{"compound": "LaHgCd", "space_group": "P6/mmm", "method": "r2SCAN", "average volume per atom [Å³ per atom]": 27}
{"compound": "Cu3O4Rb2", "space_group": "R-3m, #166", "method": "r2SCAN", "E_f [eV atom⁻¹]": -1.0}
{"compound": "Mg4Ni5Si3", "space_group": "Amm2", "method": "r2SCAN", "average volume per atom [Å³ per atom]": 13}
{"compound": "CrO4Rb3", "space_group": "P21, #4", "method": "r2SCAN+U", "remark": "the magnetic order is undecided", "maximum magnetic moment on an individual atom [μB]": 0.77, "net magnetization [T]": 0.07, "min(E_non-FM) − EFM [meV per magnetic atom]": 0.0}
{"compound": "F5KNiV", "space_group": "C2/m, #12", "method": "r2SCAN+rVV10", "net spin moment [μB/atom]": 0.0}
{"compound": "Br4Cl8Mn5", "space_group": "P1, #1", "method": "r2SCAN+rVV10", "theoretical density [g/cc]": 3.53, "ΔE vs. competing phases [meV per atom]": 26, "cohesive energy per atom [eV atom⁻¹]": 3.36}
{"compound": "BO3Rh", "space_group": "R-3c, #167", "method": "r2SCAN+U", "net spin moment [μB/atom]": 0.0}
{"compound": "Ba4ISbSn", "space_group": "Imma, #74", "method": "HSE06", "calculated energy gap [eV]": 0.4}
{"compound": "CeKO4Ti", "space_group": "P4/nmm, #129", "method": "r2SCAN+U", "calculated energy gap [eV]": 0.3}
{"compound": "Br2PdRhTe2", "space_group": "C2/m, #12", "method": "r2SCAN+rVV10", "average volume per atom [Å³ per atom]": 25}
{"compound": "MoNbO6Sr2", "space_group": "I4/m, #87", "method": "r2SCAN", "theoretical density [g/cc]": 5.89, "ΔE vs. competing phases [meV per atom]": 2, "cohesive energy per atom [eV atom⁻¹]": 6.19}
{"compound": "GeIrMn", "space_group": "Pnma, #62", "method": "r2SCAN", "E_f [eV atom⁻¹]": -0.4}
{"compound": "O4PTb", "space_group": "I41/amd, #141", "method": "PBE", "theoretical density [g/cc]": 5.65, "ΔE vs. competing phases [meV per atom]": -163}
{"compound": "CdF24Mn7Ni4", "space_group": "Cmm2, #35", "method": "r2SCAN+U", "maximum magnetic moment on an individual atom [μB]": 4.27, "net magnetization [T]": 0.00, "min(E_non-FM) − EFM [meV per magnetic atom]": -22}
{"compound": "defect chalcopyrite Ga2HgSe4", "method": "HSE06", "calculated direct band gap [eV]": 1.90, "measured": "smallest direct gap = 1.95 eV (thiogallate, 300 K, optical)"}
{"compound": "INaO6Ra2", "space_group": "Fm-3m, #225", "method": "r2SCAN", "reaction energy for O2 evolution [eV per molecule]": 3.29, "mass loss as O2 in the first decomposition step [%]": 9.2}